Calculated properties

formula; symmetry; functional; result
YAlSi2O7; C2; r2SCAN; calculated direct band gap 5.667 eV
LaTe; Pm-3m; PBEsol; "D(E) averaged from about 0.2 eV below to about 0.2 eV above EF 0.962 states/eV per atom; average Fermi velocity 3.941 10⁵ m/s; polycrystalline shear modulus in the Voigt-Reuss-Hill approximation 35.04 GPa; E_Hill 89.27 GPa; E − E_rocksalt 86.41 meV atom⁻¹; isotropic Poisson ratio (VRH) 0.274"
Cu2Ti3TeP6O24; R3; PET-MAD-S 1.6+D3(BJ) (machine-learned potential); V/N 13 Å³/atom
AlInGaN3; I4mm; SevenNet-l3i5 (machine-learned potential); bulk elastic modulus 173 GPa